{"compound": "CaMgLa₄Se₅S", "space_group": "Pm, No. 6", "method": "DFT (PBEsol)", "density of states within about 0.4 eV of the Fermi level [states/eV per atom]": 0.400, "energy of mixing from CaMgLa4S6 and CaMgLa4Se6 in the P2/m structure [meV/atom]": 14.19}
{"compound": "Ti₂WRu", "space_group": "P4/mmm, No. 123", "method": "r²SCAN+D3(BJ)", "density of states within about 0.4 eV of the Fermi level [states/eV per atom]": 0.772}
{"compound": "Ba2SO5", "space_group": "C2", "method": "DFT (PBEsol)", "hole mass (harmonic mean over directions) [m_e]": 1.892, "highest zone-centre vibration of the computed cell [cm⁻¹]": 888.6}
{"compound": "Hf₂Sn₂PtSe₁₀", "space_group": "Cm, No. 8", "system": "two-dimensional crystal, thickness 1 layer", "method": "HSE06 hybrid DFT", "calculated band gap [eV]": 1.5}